Computed values

orthorhombic CoMnGe (010) surface, slab thickness = 5.6 Å by PBEsol -> surface energy per unit area 2.23 J/m^2